Relaxed structures from a DFT study of SiMe3Cl adsorbed on Ge(111), with one Cl on each top Ge atom

They can include metastable forms and reference structures, such as a clean host or a free molecule. Learned potentials proposed many of the starting structures, and made any amorphous part.

A slab (C3Cl10Ge54H18Si), relaxed in r2SCAN+rVV10 with the first 27 atoms held:
86
Lattice="11.9997 0 0 -5.9999 10.3921 0 0 0 32" pbc="T T F"
H 0 0 5
H 4 0 5
H 8 0 5
H -2 3.464 5
H 2 3.464 5
H 6 3.464 5
H -4 6.928 5
H 0 6.928 5
H 4 6.928 5
Ge 0 0 6.541
Ge 4 0 6.541
Ge 8 0 6.541
Ge -2 3.464 6.541
Ge 2 3.464 6.541
Ge 6 3.464 6.541
Ge -4 6.928 6.541
Ge 0 6.928 6.541
Ge 4 6.928 6.541
Ge 0 2.309 7.357
Ge 4 2.309 7.357
Ge 8 2.309 7.357
Ge -2 5.773 7.357
Ge 2 5.773 7.357
Ge 6 5.773 7.357
Ge -4 9.237 7.357
Ge 0 9.237 7.357
Ge 4 9.237 7.357
Ge 0.002 2.307 9.793
Ge 4.004 2.307 9.792
Ge 8.004 2.308 9.793
Ge -1.998 5.773 9.792
Ge 2.003 5.772 9.793
Ge 6.003 5.773 9.794
Ge -3.997 9.235 9.794
Ge 0.004 9.234 9.793
Ge 4.003 9.236 9.794
Ge 2.005 1.152 10.612
Ge 6.006 1.151 10.609
Ge 10.005 1.151 10.617
Ge 0.003 4.617 10.61
Ge 4.005 4.616 10.612
Ge 8.005 4.617 10.613
Ge -1.995 8.08 10.614
Ge 2.005 8.08 10.617
Ge 6.004 8.081 10.618
Ge 2.007 1.15 13.06
Ge 6.006 1.151 13.054
Ge 10.004 1.15 13.068
Ge 0.002 4.618 13.057
Ge 4.009 4.616 13.059
Ge 8.006 4.616 13.061
Ge -1.994 8.08 13.063
Ge 2.006 8.081 13.068
Ge 6.005 8.08 13.068
Ge -1.993 3.46 13.841
Ge 2.005 3.462 13.823
Ge 6.009 3.458 13.834
Ge -3.992 6.924 13.841
Ge 0.007 6.925 13.841
Ge 4.007 6.922 13.844
Ge -5.991 10.39 13.844
Ge -1.99 10.389 13.837
Ge 2.004 10.39 13.847
Cl 0.034 0.005 16.001
Cl 4.041 0.006 15.989
Cl 7.997 0.002 16
Cl 6.021 3.427 15.986
Cl -1.989 3.46 15.995
Cl 1.991 3.473 15.982
Cl -3.987 6.92 15.996
Cl 0.01 6.921 15.996
Cl 4.014 6.898 16
H 2.417 1.45 18.025
H 3.988 4.182 17.983
Cl 5.632 1.408 18.968
C 2.454 1.491 19.114
C 4.017 4.153 19.073
H 3.163 4.724 19.448
H 4.929 4.657 19.399
H 2.448 0.466 19.49
H 1.543 1.985 19.464
Si 3.958 2.407 19.711
C 4.082 2.364 21.566
H 4.096 1.337 21.934
H 4.991 2.859 21.91
H 3.227 2.874 22.018

A slab (C3Cl10Ge54H18Si), relaxed in r2SCAN+rVV10 with the first 27 atoms held:
86
Lattice="11.9997 0 0 -5.9999 10.3921 0 0 0 32" pbc="T T F"
H 0 0 5
H 4 0 5
H 8 0 5
H -2 3.464 5
H 2 3.464 5
H 6 3.464 5
H -4 6.928 5
H 0 6.928 5
H 4 6.928 5
Ge 0 0 6.541
Ge 4 0 6.541
Ge 8 0 6.541
Ge -2 3.464 6.541
Ge 2 3.464 6.541
Ge 6 3.464 6.541
Ge -4 6.928 6.541
Ge 0 6.928 6.541
Ge 4 6.928 6.541
Ge 0 2.309 7.357
Ge 4 2.309 7.357
Ge 8 2.309 7.357
Ge -2 5.773 7.357
Ge 2 5.773 7.357
Ge 6 5.773 7.357
Ge -4 9.237 7.357
Ge 0 9.237 7.357
Ge 4 9.237 7.357
Ge 0.003 2.307 9.793
Ge 4.003 2.307 9.793
Ge 8.002 2.307 9.793
Ge -1.998 5.771 9.793
Ge 2.002 5.771 9.793
Ge 6.001 5.773 9.793
Ge -3.998 9.235 9.795
Ge 0.003 9.235 9.794
Ge 4.004 9.233 9.793
Ge 10.004 1.149 10.61
Ge 2.004 1.151 10.615
Ge 6.003 1.151 10.615
Ge 0.003 4.615 10.613
Ge 4.004 4.616 10.613
Ge 8.002 4.616 10.61
Ge -1.996 8.079 10.615
Ge 2.005 8.079 10.613
Ge 6.005 8.08 10.621
Ge 10.004 1.145 13.057
Ge 2.005 1.151 13.064
Ge 6.005 1.15 13.064
Ge 0.006 4.615 13.06
Ge 4.004 4.616 13.06
Ge 8 4.615 13.057
Ge -1.994 8.078 13.064
Ge 2.005 8.077 13.06
Ge 6.003 8.077 13.074
Ge 2.007 3.46 13.839
Ge 6.004 3.459 13.839
Ge 10.002 3.456 13.819
Ge -3.991 6.921 13.844
Ge 0.008 6.923 13.84
Ge 4.003 6.921 13.849
Ge -5.994 10.389 13.843
Ge -1.994 10.386 13.841
Ge 2.005 10.384 13.84
Cl 0.01 0.016 15.999
Cl 9.983 3.439 15.978
Cl 2.02 3.491 15.991
Cl 6.006 3.462 15.994
Cl -3.967 6.906 16
Cl 0.043 6.91 15.992
Cl 3.993 6.911 16.002
Cl -1.991 10.383 15.997
Cl 2.013 10.378 15.994
H -0.028 2.757 17.984
H -1.609 5.494 17.99
Cl 1.571 5.507 19.036
C -0.062 2.776 19.074
C -1.61 5.447 19.079
H -0.943 2.212 19.392
H 0.824 2.258 19.447
H -2.537 4.958 19.394
H -1.622 6.47 19.46
Si -0.133 4.517 19.721
C -0.075 4.547 21.579
H -0.951 4.04 21.994
H 0.816 4.04 21.954
H -0.067 5.57 21.958

A slab (C3Cl10Ge54H18Si), relaxed in r2SCAN+rVV10 with the first 27 atoms held:
86
Lattice="11.9997 0 0 -5.9999 10.3921 0 0 0 32" pbc="T T F"
H 0 0 5
H 4 0 5
H 8 0 5
H -2 3.464 5
H 2 3.464 5
H 6 3.464 5
H -4 6.928 5
H 0 6.928 5
H 4 6.928 5
Ge 0 0 6.541
Ge 4 0 6.541
Ge 8 0 6.541
Ge -2 3.464 6.541
Ge 2 3.464 6.541
Ge 6 3.464 6.541
Ge -4 6.928 6.541
Ge 0 6.928 6.541
Ge 4 6.928 6.541
Ge 0 2.309 7.357
Ge 4 2.309 7.357
Ge 8 2.309 7.357
Ge -2 5.773 7.357
Ge 2 5.773 7.357
Ge 6 5.773 7.357
Ge -4 9.237 7.357
Ge 0 9.237 7.357
Ge 4 9.237 7.357
Ge 0.002 2.306 9.794
Ge 4.003 2.305 9.793
Ge 8.002 2.307 9.795
Ge -1.999 5.771 9.794
Ge 2.002 5.771 9.793
Ge 6.003 5.771 9.792
Ge -3.994 9.236 9.792
Ge 0.001 9.236 9.794
Ge 4.003 9.236 9.792
Ge 2.004 1.151 10.617
Ge 6.005 1.152 10.618
Ge 10.004 1.151 10.617
Ge 0.003 4.615 10.614
Ge 4.004 4.614 10.61
Ge 8.003 4.615 10.617
Ge -1.995 8.079 10.618
Ge 2.003 8.08 10.61
Ge 6.008 8.081 10.606
Ge 6.008 8.079 13.049
Ge 2.002 1.147 13.067
Ge 10.005 1.148 13.067
Ge 6.005 1.151 13.069
Ge 0.002 4.614 13.063
Ge 4.003 4.611 13.056
Ge 8.003 4.616 13.067
Ge -1.998 8.077 13.069
Ge 2.003 8.079 13.056
Ge -1.996 3.458 13.842
Ge 2.005 3.458 13.836
Ge 6.004 3.461 13.845
Ge -3.998 6.923 13.848
Ge 0.007 6.923 13.839
Ge 4.009 6.923 13.814
Ge -1.994 10.387 13.845
Ge 2.007 10.384 13.844
Ge 6.005 10.381 13.846
Cl -1.99 3.457 15.997
Cl 2.012 3.465 15.993
Cl 5.993 3.471 16.001
Cl 0.029 6.921 15.997
Cl 4.069 6.948 15.965
Cl 7.987 6.924 16
Cl -1.989 10.385 16
Cl 2.014 10.362 16
Cl 6.007 10.362 15.999
H 3.739 4.879 18.02
H 2.259 7.655 18.104
C 3.697 4.868 19.11
Cl 5.462 7.515 19.145
C 2.278 7.605 19.194
H 2.785 4.343 19.408
H 4.552 4.293 19.474
H 1.333 7.165 19.526
H 2.328 8.626 19.578
Si 3.711 6.591 19.807
C 3.776 6.569 21.665
H 4.649 6.02 22.021
H 2.884 6.085 22.071
H 3.825 7.581 22.07

A slab (C3Cl10Ge54H18Si), relaxed in r2SCAN+rVV10 with the first 27 atoms held:
86
Lattice="11.9997 0 0 -5.9999 10.3921 0 0 0 32" pbc="T T F"
H 0 0 5
H 4 0 5
H 8 0 5
H -2 3.464 5
H 2 3.464 5
H 6 3.464 5
H -4 6.928 5
H 0 6.928 5
H 4 6.928 5
Ge 0 0 6.541
Ge 4 0 6.541
Ge 8 0 6.541
Ge -2 3.464 6.541
Ge 2 3.464 6.541
Ge 6 3.464 6.541
Ge -4 6.928 6.541
Ge 0 6.928 6.541
Ge 4 6.928 6.541
Ge 0 2.309 7.357
Ge 4 2.309 7.357
Ge 8 2.309 7.357
Ge -2 5.773 7.357
Ge 2 5.773 7.357
Ge 6 5.773 7.357
Ge -4 9.237 7.357
Ge 0 9.237 7.357
Ge 4 9.237 7.357
Ge 0.003 2.307 9.794
Ge 4.003 2.307 9.794
Ge 8.003 2.307 9.794
Ge -1.997 5.772 9.794
Ge 2.002 5.772 9.793
Ge 6.004 5.772 9.793
Ge -3.994 9.237 9.792
Ge 0 9.237 9.792
Ge 4.003 9.236 9.792
Ge 2.004 1.152 10.618
Ge 6.005 1.152 10.618
Ge 10.005 1.152 10.617
Ge 0.005 4.615 10.615
Ge 4.005 4.615 10.611
Ge 8.005 4.615 10.615
Ge -1.995 8.079 10.619
Ge 2.001 8.082 10.606
Ge 6.008 8.082 10.606
Ge 2.004 1.148 13.068
Ge 6.008 1.149 13.068
Ge 10.006 1.149 13.066
Ge 0.006 4.615 13.064
Ge 4.006 4.613 13.058
Ge 8.006 4.615 13.064
Ge -1.993 8.077 13.07
Ge 2.003 8.082 13.05
Ge 6.009 8.082 13.05
Ge -1.993 3.458 13.842
Ge 2.008 3.459 13.839
Ge 6.007 3.46 13.839
Ge -3.997 6.923 13.841
Ge 0.013 6.923 13.843
Ge 4.008 6.928 13.81
Ge -5.994 10.384 13.848
Ge -1.992 10.387 13.844
Ge 2.01 10.384 13.848
Cl -1.989 3.458 15.997
Cl 2.02 3.469 15.997
Cl 6.004 3.471 15.996
Cl 0.038 6.917 15.998
Cl 7.99 6.918 15.998
Cl 4.012 6.993 15.961
Cl -1.988 10.385 15.999
Cl 2.022 10.367 16
Cl 6.001 10.367 16
H 5.63 5.776 18.046
H 2.481 5.727 18.059
C 2.518 5.71 19.149
C 5.603 5.758 19.136
Cl 4.017 8.52 19.123
H 2.49 4.665 19.471
H 5.667 4.715 19.459
H 1.619 6.203 19.525
H 6.489 6.28 19.503
Si 4.051 6.543 19.793
C 4.058 6.599 21.652
H 3.169 7.104 22.034
H 4.935 7.129 22.026
H 4.074 5.586 22.064
